First-principles data

We ran PET-OMAD-S (machine-learned potential) on orthorhombic CdHgZnSe<sub>3</sub> [No. 44] and found that its enthalpy of formation is -0.5 eV per atom. When CuInSiTe3Se [P1] is calculated with HSE06 hybrid DFT, the enthalpy of formation is -0.3 eV per atom.